Calculated properties

PBEsol run on Ni4Cd3Ge3 in P2/m, monoclinic finished: formation energy = -0.17 eV/atom
PBEsol run on MnP-type PdSi in Pnma, orthorhombic finished: formation energy = -0.62 eV/atom [experiment: formation enthalpy = -57.7 kJ/mol (298 K)]